F-terminated m-HfO2(-111) (18.3 F nm⁻²), reaction Hf* + F* + HCl(g) → HfCl* + HF(g) at a top Hf atom (originally bonded to already come out onto the surface, 6.3 Å from its site, and has 6 F), restructured surface, 1.31 nm² supercell
functional: rev-vdW-DF2//r2SCAN+rVV10
remark: not checked against measurements; the surface has many rebuilt forms, and lower ones may exist; the surface is metastable, as it has a lower form
ΔE_uptake of the ligand: 0.25 eV

amorphous Al2O3 with 7.2 F per nm², reaction Al(OCH3)2* + F* + Si(CH3)3(OCH3)(g) → Al(OCH3)3* + SiF(CH3)3(g) at a top Al atom (originally bonded to 2 O and 2 F), 1.11 nm² cell
functional: r2SCAN+rVV10
remark: not checked against measurements; a state may be metastable; one patch of a glass that a learned potential made; the surface is metastable, as it has a lower form
ΔE_uptake of the ligand: 0.35 eV

fluorine-passivated β-Ga2O3(010) with 11.6 fluorine atoms per nm², reaction Ga(CO)* + CO(g) → Ga(CO)2* at a top Ga atom (originally bonded to 3 F and 2 O), surface unit cell of 1.37 nm²
functional: HSE06-D3(BJ)//r2SCAN+rVV10
remark: not checked against measurements; a state may be metastable; the surface is metastable, as it has a lower form
ΔE_uptake of the ligand: 0.29 eV

β-ZrF4 (-111) surface, reaction ZrBr* + F* + SiBr4(g) → ZrBr2* + SiFBr3(g) at a top Zr atom (originally bonded to 6 F), surface unit cell of 1.80 nm²
functional: r2SCAN+rVV10
remark: not checked against measurements; a state may be metastable
ΔE_uptake of the ligand: 0.02 eV

HfF4 (100) surface, reaction Hf(acac)3* + F* + Sn(acac)2(g) → Hf(acac)4* + SnF(acac)(g) at a top Hf atom (originally bonded to 6 F), surface unit cell of 1.52 nm²
functional: HSE06-D3(BJ)//r2SCAN+rVV10
remark: not checked against measurements; a state may be metastable; crowded by its periodic images
ΔE_uptake of the ligand: 0.57 eV

InF3(01-12), reaction In(hfac)* + F* + Hhfac(g) → In(hfac)2* + HF(g) at a top In atom (originally bonded to 6 F), 1.17 nm² cell
functional: rev-vdW-DF2//r2SCAN+rVV10
remark: not checked against measurements; a state may be metastable; crowded by its periodic images
ΔE_uptake of the ligand: 0.52 eV

GaN(0001), with three F for every four top Ga atoms, reaction Ga(CH3)2* + F* + Al(CH3)3(g) → Ga(CH3)3* + AlF(CH3)2(g) at a top Ga atom (originally bonded to 3 N and 3 F), surface unit cell of 1.40 nm²
functional: r2SCAN+rVV10
remark: not checked against measurements; a state may be metastable; the polar slab has an unscreened field
ΔE_uptake of the ligand: -0.32 eV

CuCl2(001), reaction Cu(CH3CN)* + CH3CN(g) → Cu(CH3CN)2* at a top Cu atom (originally bonded to 4 Cl), 1.67 nm² cell
functional: rev-vdW-DF2//r2SCAN+rVV10
remark: not checked against measurements; a lower magnetic state may exist; a state may be metastable; another spin state is close in energy; includes a change of distant moments; its electronic state is in doubt
ΔE_uptake of the ligand: -0.56 eV

fluorinated w-ZnO(10-10) (11.9 F/nm²), reaction Zn(acac)* + F* + Hacac(g) → Zn(acac)2* + HF(g) at a top Zn atom (originally bonded to 4 F and 1 O), surface unit cell of 1.34 nm²
functional: r2SCAN+rVV10
remark: not checked against measurements; crowded by its periodic images; the surface is metastable, as it has a lower form
ΔE_uptake of the ligand: -0.60 eV

HfF4(100), reaction Hf* + F* + Sn(acac)2(g) → Hf(acac)* + SnF(acac)(g) at a top Hf atom (originally bonded to 6 F), 1.52 nm² cell
functional: RPBE//r2SCAN+rVV10
remark: not checked against measurements
ΔE_uptake of the ligand: -0.65 eV

NiCl2 (10-14) surface, reaction Ni* + N2H4(g) → Ni(N2H4)* at a top Ni atom (originally bonded to 5 Cl), surface unit cell of 1.44 nm²
functional: RPBE//r2SCAN+rVV10
remark: not checked against measurements
ΔE_uptake of the ligand: -0.74 eV

Cu(111) with an adatom, reaction CuCl* + PF3(g) → CuCl(PF3)* at the added Cu atom (originally bonded to 3 Cu), 1.37 nm² cell
functional: r2SCAN+rVV10
remark: not checked against measurements
ΔE_uptake of the ligand: -1.16 eV

GaF3(01-12) at its sixfold site, reaction Ga(CH3)* + F* + CH4(g) → Ga(CH3)2* + HF(g) at a top Ga atom (originally bonded to 6 F), 2.01 nm² cell
functional: rev-vdW-DF2//r2SCAN+rVV10
remark: not checked against measurements; a state may be metastable
ΔE_uptake of the ligand: 1.61 eV

δ-ZnCl2(100), reaction Zn* + NMe3(g) → Zn(NMe3)* at a top Zn atom (originally bonded to 4 Cl), 1.82 nm² cell
functional: RPBE//r2SCAN+rVV10
remark: not checked against measurements
ΔE_uptake of the ligand: 0.00 eV

α-AlF3(11-20), reaction AlCl2* + F* + SiCl4(g) → AlCl3* + SiFCl3(g) at a top Al atom (originally bonded to 5 F), surface unit cell of 1.39 nm²
functional: r2SCAN+rVV10
remark: not checked against measurements; a state may be metastable
ΔE_uptake of the ligand: 0.49 eV

clean bixbyite Y2O3(111), reaction Y* + H(Me2amd)(g) → Y(Me2amd)* + H* (on O) (Me2amd = N,N'-dimethylacetamidinate) at a top Y atom (originally bonded to 5 O), surface unit cell of 1.94 nm²
functional: ωB97M-V//r2SCAN+rVV10
remark: not checked against measurements; a state may be metastable
ΔE_uptake of the ligand: -2.24 eV